At the vdW-DF-C09 level, ordered Mg0.5Hg0.5S (R-3m) shows a lowest zone-center optical phonon frequency (negative if imaginary) of 73.58 1/cm.

At the M11-L level, ScAlSi (I41md) shows an electronic density of states near the Fermi level (within about 0.2 eV) of 0.273 states/eV per atom.

According to optB88-vdW, Au2CuSiTe4 (I-4) has a V/N of 29.7 Å³ per atom.

According to DFT-LDA, Cd4SnSiO8 (P2/m) (remark: doubtful) has a hole effective mass mh* harmonically averaged over directions of 4.692 m_0.

At the rSCAN level, Mo2Ru2CoIrSi6 (Fmm2) shows an electronic density of states near the Fermi level (within about 0.4 eV) of 0.425 states/eV per atom.

According to r2SCAN meta-GGA, Rb3AuI2 (I4/mmm) has a lowest zone-center optical phonon frequency (negative if imaginary) of 19.64 1/cm.

At the PET-OMat-S (machine-learned potential) level, ordered Ba0.75Ca0.25Se (P4/mmm) shows a lowest zone-center optical phonon frequency (negative if imaginary) of 25.30 1/cm.

According to r2SCAN meta-GGA, Ba2Au (P-3m1) has a V/N of 50.5 Å³ per atom.